First-principles data

YB12 (Fm-3m), (311) surface by DFT-r2SCAN -> γ_surf 3.0 J/m^2
LaPdBi (F-43m), (100) surface by DFT-r2SCAN -> γ_surf 0.8 J/m^2
(11-21) hexagonal Cr4C3N surface (P-6m2, #187), nonmagnetic calculation by DFT-r2SCAN -> γ_surf 3.7 J/m^2
(211) tetragonal MgNi surface (P4/mmm, #123), nonmagnetic calculation by DFT-r2SCAN -> γ_surf 1.5 J/m^2
(11-1) monoclinic InSb3O6 surface (C2, #5) by r²SCAN+rVV10 -> γ_surf 0.7 J/m^2
(110) tetragonal AgZn2GaTe4 surface (I-42m, #121) by r²SCAN+rVV10 -> γ_surf 0.4 J/m^2
(510) orthorhombic Sr7LaPt2 surface (Cmmm, #65) by DFT-r2SCAN -> γ_surf 0.4 J/m^2
(11-20) rhombohedral Li2Ta2TeO9 surface (R3c, #161) by DFT-r2SCAN -> γ_surf 1.2 J/m^2
Y2TcRuBeB3 (Pc), (010) surface by DFT-r2SCAN -> γ_surf 2.2 J/m^2
(10-1) monoclinic Ca2ScTaO6 surface (P2_1/m, #11) by DFT-r2SCAN -> γ_surf 1.2 J/m^2
(101) tetragonal Li4CuZnGe2 surface (P-4m2, #115) by r²SCAN+rVV10 -> γ_surf 0.9 J/m^2
(01-12) rhombohedral Ag3Au3Ta2Te8 surface (R3m, #160) by r²SCAN+rVV10 (remark: may be polar) -> γ_surf 0.5 J/m^2
MgGeN2 (P-4m2), (210) surface by r²SCAN+rVV10 -> γ_surf 2.4 J/m^2
(22-1) monoclinic TlSmW2O8 surface (C2/c, #15) by r²SCAN+rVV10 -> γ_surf 1.0 J/m^2
(110) orthorhombic MgNb2O4 surface (Pnnm, #58) by r²SCAN+rVV10 -> γ_surf 2.1 J/m^2
(100) monoclinic Ni12B3P surface (Pm, #6), nonmagnetic calculation by DFT-PBEsol -> γ_surf 2.6 J/m^2
(100) tetragonal AgBeAuSiTe4 surface (I-4, #82) by DFT-r2SCAN -> γ_surf 0.4 J/m^2
AgCu2Sc3Se6 (P2/m), (103) surface by DFT-r2SCAN -> γ_surf 0.5 J/m^2
(10-10) hexagonal Sc3Ni2In3 surface (P-62m, #189), nonmagnetic calculation by DFT-r2SCAN -> γ_surf 1.3 J/m^2
(100) orthorhombic BaCaSi surface (Pnma, #62) by DFT-r2SCAN -> γ_surf 0.6 J/m^2
(111) pyrochlore La2Ti2O7 surface by DFT-r2SCAN (remark: may be polar) -> γ_surf 1.1 J/m^2
PaB12 (P63/mmc), (10-13) surface by DFT-r2SCAN -> γ_surf 2.4 J/m^2
(011) monoclinic CsGeTe2 surface (P2_1/c, #14) by r²SCAN+rVV10 -> γ_surf 0.2 J/m^2
Ga4SiS4 (I-4), (101) surface by DFT-r2SCAN -> γ_surf 0.7 J/m^2